unsupported (100) nanosheet comprising 6 cationic layers of orthorhombic Pca21-HfO2, polar axis along c, 2 NH3 adsorbed on each surface per 25 Å² cell by PBEsol on r²SCAN+rVV10 geometries (remark: not checked against measurements) → energy of the crystal that it was cut from relative to the bulk monoclinic (P21/c) phase 60.0 meV per cation
slab model of the tetragonal Hf0.5Zr0.5O2 (001) surface (P42/nmc, free-standing, 6 cation layers), indexed on a 3.6 × 3.6 × 5.2 Å cell, Hf and Zr in alternate planes, in-plane lattice relaxed, with areas as cut, bare by r²SCAN on r²SCAN+rVV10 geometries (remark: not checked against measurements) → energy of the crystal that it was cut from relative to the bulk monoclinic (P21/c) phase 113.7 meV per cation
unsupported (001) nanosheet comprising 6 cationic layers of orthorhombic Pca21-ZrO2, polar axis [001], (1×2) surface cell of 53 Å² with 3 × (OH⁻ adsorbed on the P+ surface, H⁺ on the P− surface) by r²SCAN on r²SCAN+rVV10 geometries (remark: not checked against measurements) → energy of the crystal that it was cut from relative to the bulk monoclinic (P21/c) phase 50.0 meV per cation